First-principles data

formula & space group & method & formation energy [eV/atom] \\
\hline
BiNb$_2$O$_6$ & R3, no. 146 & r2SCAN & -2.35 \\